First-principles data

We ran r2SCAN+rVV10 with HSE06 band edges on TaAs(103) [I4<sub>1</sub>md] on top of Nd<sub>2</sub>O<sub>3</sub>(0001) [P-3m1] (remark: this method failed a lab check: a barrier's change between two metals on one substrate; 4f levels left out) and found that its n-type Schottky barrier is 1.83 eV and its p-type Schottky barrier is 3.45 eV. When Y2Au on Ge(001) is calculated with r2SCAN with HSE06 band edges (remark: this method failed its lab check), the n-type Schottky barrier is 0.13 eV and the p-type Schottky barrier is 0.52 eV. We ran r2SCAN+rVV10 with HSE06 band edges on Nb(100) [Im-3m] on top of CuAlO<sub>2</sub>(01-12) [R-3m] (remark: this method failed a lab check: a barrier's change between two metals on one substrate) and found that its n-type Schottky barrier is 1.16 eV and its p-type Schottky barrier is 2.33 eV. We ran r2SCAN with HSE06 band edges on CaSi in contact with 4H-SiC(0001) (remark: this method failed its lab check) and found that its n-type Schottky barrier is 0.73 eV and its p-type Schottky barrier is 2.41 eV. We ran r2SCAN+rVV10 with HSE06 band edges on P6/mmm YSi2(10-11) on Pnma YScO3(100) (remark: this method failed a lab check: a barrier's change between two metals on one substrate) and found that its n-type Schottky barrier is 2.04 eV and its p-type Schottky barrier is 4.26 eV. We ran r2SCAN with hybrid band edges on an a-Sc<sub>0.8</sub>Hf<sub>0.2</sub>O<sub>1.6</sub>/GaN gate stack (remark: a learned potential made the glass; this method failed a lab check: barrier for electrons) and found that its conduction-band edge of Sc<sub>0.8</sub>Hf<sub>0.2</sub>O<sub>1.6</sub> above that of GaN is 1.687 eV. When W(110) deposited on WO<sub>3</sub>(−101) is calculated with r2SCAN+rVV10 with HSE06 band edges, the n-type Schottky barrier is -0.05 eV. We ran r2SCAN with HSE06 band edges on TaNi<sub>2</sub> in contact with Si(001) (remark: this method failed its lab check) and found that its n-type Schottky barrier is 0.43 eV and its p-type Schottky barrier is 0.69 eV. When an a-Hf<sub>0.7</sub>Be<sub>0.3</sub>O<sub>1.7</sub>/4H-SiC gate stack is calculated with r2SCAN with hybrid band edges (remark: a learned potential made the glass; this method failed a lab check: barrier for electrons), the conduction-band edge of Hf<sub>0.7</sub>Be<sub>0.3</sub>O<sub>1.7</sub> above that of 4H-SiC is 1.211 eV. We ran r2SCAN+rVV10 with HSE06 band edges on P21/c MoO2(010) on P63/mmc MoTe2(0001) (remark: this method failed a lab check: a barrier's change between two metals on one substrate) and found that its n-type Schottky barrier is 0.99 eV and its p-type Schottky barrier is 0.22 eV. When P63/mmc Ti2GaN(0001) on Cc Ga2Se3(010) is calculated with r2SCAN+rVV10 with HSE06 band edges (remark: this method failed a lab check: a barrier's change between two metals on one substrate), the n-type Schottky barrier is 0.70 eV and the p-type Schottky barrier is 1.35 eV. We ran r2SCAN on Ge substituting for In at the TiN(001)/InP(001) interface (1.43×10¹⁴ atoms/cm²) (remark: a nearly equal site gives another shift; the Fermi level reaches a band edge; an idealized interface; this method failed its lab check on Si and Ge) and found that its barrier height for electrons (Φ<sub>B</sub>,n) is 0.02 eV and its hole Schottky barrier height is 1.01 eV. We ran r2SCAN+rVV10 with HSE06 band edges on Fm-3m ZrN(100) on R3m Ga3PO7(11-20) (remark: this method failed a lab check: a barrier's change between two metals on one substrate) and found that its n-type Schottky barrier is 0.76 eV and its p-type Schottky barrier is 4.71 eV. We ran r2SCAN+rVV10 with HSE06 band edges on K(110) deposited on polar orthorhombic hafnia-type HfO<sub>2</sub>(210) and found that its n-type Schottky barrier is 1.36 eV. We ran r2SCAN with HSE06 band edges on CaSi<sub>2</sub> in contact with GaN(0001) (remark: this method failed its lab check) and found that its n-type Schottky barrier is -0.09 eV and its p-type Schottky barrier is 3.24 eV. When Ir<sub>4</sub>Si<sub>5</sub>(001) [P2<sub>1</sub>/m] on top of GaAs(100) [F-43m] is calculated with r2SCAN+rVV10 with HSE06 band edges (remark: this method failed a lab check: a barrier's change between two metals on one substrate), the n-type Schottky barrier is 0.88 eV and the p-type Schottky barrier is 0.42 eV.